DFT results

amorphous InGaZnO4 (cooled at 3 K/ps) by HISS (remark: a learned potential made the glass; larger cells give narrower gaps) -> calculated gap with tail states 3.52 eV
bromine-passivated (2×1) reconstruction of the silicon (001) surface, outside the reaction site, reaction AsH3(g) → AsH2* + H* (dissociative adsorption) at the two atoms of one dimer (bare Si and bare Si), surface supercell of 2.36 nm² by transition-state theory on rev-vdW-DF2//r²SCAN+rVV10 (remark: r2SCAN+rVV10 missed its lab check on barriers) -> log10 of the rate of crossing the barrier in s⁻¹ (from the gas at 1 Torr, per free site, 800 °C) 4.4, log10 of the rate of crossing the barrier in s⁻¹ (from the gas at 1 Torr, per free site, 1000 °C) 4.2, log10 of the rate constant of crossing the barrier in s⁻¹ (from the adsorbed state, 400 °C) 9.5, log10 of the rate constant of crossing the barrier in s⁻¹ (from the adsorbed state, 600 °C) 10.2, log10 of the rate constant of crossing the barrier in s⁻¹ (from the adsorbed state, 800 °C) 10.7, log10 of the rate constant of crossing the barrier in s⁻¹ (from the adsorbed state, 1000 °C) 11.0
amorphous Si3N4 surface with 4.3 NH2 nm⁻² and 4.3 NH nm⁻², pinacolborane adsorbed, supercell area of 1.16 nm² by rev-vdW-DF2//r²SCAN+rVV10 (remark: not checked against measurements; one patch of a glass that a learned potential made; the slab has a lower form) -> molecular adsorption energy (negative if bound) -0.85 eV
electron-induced loss of a singly charged chlorine cation from gas-phase InCl2(NC4H8) leaving neutral InCl(NC4H8) and 2 free electrons, ligand: pyrrolidino by ωB97M-V//ωB97X-D3(BJ) (remark: not checked against measurements) -> thermochemical threshold energy at 0 K 16.63 eV
gaseous tert-butanethiol (tBuSH), C atom (bonded to 3 H and C; one of 3 alike), one molecule in free space by r²SCAN+rVV10 -> bond length C-H 1.09 Å, bond length C-C 1.52 Å
Ir(CH2CHCH2)2(CH2CCH2)* → Ir(CH2CHCH2)2* + CH2CCH2* on Ir(211) by harmonic transition-state theory on rev-vdW-DF2 (remark: this method missed its lab check on barriers) -> log10 of the forward rate constant in s⁻¹ (200 °C) 11.9, log10 of the forward rate constant in s⁻¹ (300 °C) 12.1, log10 of the forward rate constant in s⁻¹ (400 °C) 12.3, log10 of the backward rate constant in s⁻¹ (300 °C, per site at unit coverages) 8.0
Al2O3(0001) (α phase, clean surface), ordered monolayer of the thiol C12H10S (R-SH → RS* + H*, R = biphenyl-4-yl, H* on a surface anion), molecular coverage 5.11 nm⁻², 2 per periodic cell by optB88-vdW on rev-vdW-DF2 geometries (remark: this kind of calculation missed its lab check; such changes were mostly too negative) -> change in work function on coating (the step in the vacuum level, with no band bending) 0.58 eV
SiH3CH3 adsorbed on Si-terminated PtSi(011) (axes b < a < c) by rev-vdW-DF2 (remark: this method missed its lab check on binding energies) -> harmonic free energy of adsorption at 10 Pa (200 °C) 0.74 eV, harmonic free energy of adsorption at 10 Pa (300 °C) 0.95 eV, harmonic free energy of adsorption at 10 Pa (400 °C) 1.15 eV
single aluminum adatom on the aluminum/ruthenium-terminated (112) face of Os2Al3-structured Ru2Al3, lowest-energy termination, no surface reconstruction by PBEsol + transition-state theory with r²SCAN vibrations (remark: the same calculation in r2SCAN missed its lab check on pure metals' adatoms; a lower path may exist; this ideal face wouldn't be stable in equilibrium; uses lower magnetic states in which it wasn't relaxed) -> log10 of the defect's own diffusion coefficient in cm²/s at 300 °C (across [-110]) -14.4
ion-pair production in the gas phase (e + MnBr(CO)3 → CO⁺ + MnBr(CO)2⁻ + e) by r²SCAN-D4//ωB97X-D3(BJ) (remark: not checked against measurements; the double hybrid and the other functionals disagree; a ground state's spin is unsure) -> thermochemical threshold energy at 0 K 13.39 eV
Al-terminated θ-CuAl2(001) with 8.3 O atoms per nm², deposited at random and annealed, mean value from 2 model surfaces, 144 Å² per periodic surface cell by DFT (r2SCAN) (remark: not checked against measurements) -> fraction of reflected electrons that keep their in-plane wavevector 0.55, fraction of electrons reflected into another band 0.38
Ti(NH2)Br4* → Ti(NH2)Br3* + Br* on N/Ti-terminated TiN(100) by RPBE//rev-vdW-DF2 (remark: this method puts whole depositions too far uphill) -> reaction energy (each species adsorbed separately) -0.88 eV
gaseous GeMe3(SiCl3), name: trimethyl(trichlorosilyl)germane by ωB97X-D3(BJ) -> Ge-C distance (center to ligand) 1.950 Å, Ge-Si distance 2.357 Å, C-Ge-C angle 111 degrees, C-Ge-Si angle 108 degrees
one added water molecule (whole or as two hydroxyls) in amorphous In-Ga oxide (In:Ga = 3:1), at a site beside a void where it rests at charge 0 as two hydroxyls, with O bonded to Ga at 1.95 Å, In at 2.14 Å, In at 2.30 Å, and O bonded to Ga at 1.88 Å, In at 2.24 Å by DFT (r2SCAN) (remark: a learned potential made the glass; not checked against measurements, and a related check on crystals missed; one site in one model; includes a lasting rearrangement of the glass) -> energy as two hydroxyls less that as the whole molecule -0.52 eV
Mg and Hf co-doped wurtzite AlN (8.33% and 8.33% of cation sites, respectively), zero pressure, single Al40Mg4Hf4N48 SQS realization, uniform (no nucleation or domain walls) switching through the layered hexagonal structure by DFT (LDA) (remark: the same calculation in r2SCAN+rVV10 missed its lab check; real films switch at far lower fields) -> intrinsic coercive field from the path's steepest slope (forward) 18.2 MV/cm, intrinsic coercive field from the path's steepest slope (backward) 17.1 MV/cm
cubic AlP, Zn at an interstitial site by hybrid DFT (HSE06) -> distance from the Zn atom to its nearest neighbour, P (charge +1) 2.41 Å, distance from the Zn atom to its nearest neighbour, Al (charge 0) 2.50 Å
gas-phase electron-impact dissociative ionization e + MoF3 → MoF2⁺ + F + 2e by PBE0-D3(BJ)//ωB97X-D3(BJ) (remark: not checked against measurements) -> thermochemical threshold energy at 0 K 14.11 eV
(111)-oriented SrTiO3/CaZrO3 perovskite superlattice, 1:1 cation layers per repeat, no external stress by DFT (LDA) (remark: not checked against measurements) -> energy relative to 0.5 perovskite SrTiO3 + 0.5 perovskite CaZrO3 130.4 meV per formula unit
β-Ga2O3 [C2/m], substitutional Fe impurity at the Ga site, most favourable atomic arrangement for each defect charge by DFT (r2SCAN) (remark: not checked against measurements) -> relaxation volume (charge -1, Fermi level at the valence band top) 5.3 Å³, relaxation volume (charge -1, Fermi level at the conduction band bottom) -1.9 Å³
W [Im-3m], W-site Be at the energy barrier top for 1/2[1-11] shear on (110) by PBEsol on r²SCAN geometries (remark: not checked against measurements; the reference site may not be converged) -> segregation energy (on the site nearest the fault plane, negative if bound) -0.640 eV
the reaction Si2H6* → 2 SiH3* on Rh(111) precovered with 6.0 Cl per nm², 1.01 nm² cell by harmonic transition-state theory on optB88-vdW//rev-vdW-DF2 (remark: the same calculation in rev-vdW-DF2 missed its lab check on clean surfaces' barriers; a bond is so stretched that an adsorbate may be little more than its pieces; an adsorbed state may be short-lived; the path may rise further; only an estimate, as no saddle converged; further bonds break past the saddle) -> log10 of the backward rate constant in s⁻¹ (300 °C, per site at unit coverages) -11.8
TaSi2 [P6222], interstitial Ta, Ta-Si dumbbell on Si's site, oriented about ⟨1-22⟩ by DFT (r2SCAN) -> relaxation volume (162-site supercell) 23.8 Å³, Bader charge of the interstitial Ta atom 0.44 e
GaAs [F-43m], recoil event initiated on the arsenic sublattice, [0.17 -1 0.01] recoil in a 144-atom cell at 0 K, 4-fold Ga coordination, launched 48° from the vector to a bonded neighbour, initial line of flight passing 1.6 Å from the Ga atom 4.4 Å ahead by r²SCAN molecular dynamics (remark: not checked against measurements) -> threshold displacement energy (for any lasting damage) 15.0 eV, threshold displacement energy (for a Frenkel pair, not necessarily of the struck atom) 15.0 eV
low-cristobalite SiO2 (101) facet terminated by single silanols at 4.9/nm², C atom (in a molecule with no bond to the surface; bonded to 4 C; one of 2 alike) of intact adsorbed 2,2,6,6-tetramethyl-3,5-heptanedione (enol), at a coverage of 0.61/nm² by r²SCAN on r²SCAN+rVV10 geometries -> Bader charge of C (ground state) 0.09 e, Bader charge of C (with the core hole, counting its charge) -1.01 e, adsorbate's gain of Bader electrons with the core hole (which overstates the charge transfer) 0.05, range of the initial-state C 1s shifts over the like atoms (highest less lowest) 0.05 eV
hydrogen loss from adsorbed SiHF3 (SiHF3* → SiF3* + H*) on the Si/Ti-terminated C54-TiSi2(131) slab with bulk axes a < b < c by harmonic transition-state theory on RPBE//rev-vdW-DF2 (remark: no saddle, as the path falls straight to the products) -> log10 of the forward rate constant in s⁻¹ (200 °C) 12.8, log10 of the forward rate constant in s⁻¹ (300 °C) 12.8, log10 of the forward rate constant in s⁻¹ (400 °C) 12.7, log10 of the backward rate constant in s⁻¹ (300 °C, per site at unit coverages) 10.9, log10 of the reaction probability per collision from the gas (300 °C) -0.3
reaction 1/2 [RuCl2(CO)3]2(g) + H2(g) → Ru(s) + 3 CO(g) + 2 HCl(g) by ωB97M-V with measured sublimation enthalpies (remark: this method missed its lab check) -> reaction enthalpy at 298 K 1.74 eV
Si–N bond scission by aqueous HF in the presence of H3O⁺ for the SiH2(NH2)–NHSiH3 cluster model of H-rich SiN_x or polysilazane, 3 extra explicit H2O, [preassociated etchant] = 1 M, associative mechanism by DLPNO-CCSD(T)/CBS//B3LYP-D4 plus ωB97M-V/SMD solvation (remark: this method missed its lab check; the change with temperature is unreliable; probably overstates the barrier, as another protonated group would leave first; ωB97M-V's Si-N barriers are far below those from measured etch rates) -> log10 of the Eyring rate per bond in s⁻¹ (80 °C, 1 mol/L of preassociated etchant) 8.8
H2O adsorbed on bare monoclinic HfO2(-111), coverage 0.76 per nm², intact by RPA+rSE@PBEsol//r²SCAN+rVV10 (remark: not checked against measurements; at best metastable, as a reacted form is lower in r2SCAN+rVV10) -> adsorption energy (negative if bound) -1.38 eV
near-interface oxygen vacancy in a-SiO2/a-InGaZnO4, structural model 2, 5.4 Å into the amorphous SiO2 from interface 1, total charge 0, reaction: Si-Si + HCl → Si-Cl + H-Si by RPBE (remark: one path at one site in one model; may include a change elsewhere in the stack; not checked against measurements) -> energy of the initial state relative to the neutral site alone and HCl in the gas 0.59 eV, energy of the transition state relative to the neutral site alone and HCl in the gas 2.25 eV, energy of the final state relative to the neutral site alone and HCl in the gas 0.72 eV
zinc-blende SiC, substitutional Zn impurity at the Si site, neutral charge state, spin moment 2 μ_B, defect density 1×10²⁰ cm⁻³ by r²SCAN + T-matrix and Boltzmann transport (remark: this method missed its lab check; leaves out scattering by the defect's spin or reorientation; rough, as its spin state depends on the k-points) -> mean phonon-defect scattering rate from the mass change alone (2 THz) 0.13 ns⁻¹, mean phonon-defect scattering rate from the mass change alone (3 THz) 0.81 ns⁻¹, mean phonon-defect scattering rate from the mass change alone (4 THz) 3.6 ns⁻¹, mean phonon-defect scattering rate from the mass change alone (6 THz) 56 ns⁻¹, mean phonon-defect scattering rate from the mass change alone (8 THz) 120 ns⁻¹, mean phonon-defect scattering rate from the mass change alone (12 THz) 47 ns⁻¹
gas-phase DEA channel Al(SH)3 + e⁻ → Al(SH)2⁻ + SH by CCSD(T)//ωB97X-D3(BJ) (remark: not checked against measurements) -> thermochemical threshold energy at 0 K 1.94 eV
180° domain wall on (11-20) in R3c LiTaO3, Y domain wall, ε_xx = ε_yy = +1% with z along the polar axis by DFT (r2SCAN) (remark: not checked against measurements) -> wall energy 77.5 mJ/m², barrier for the whole wall to move one step 19.8 mJ/m², change in polarization across the wall 117.7 μC/cm²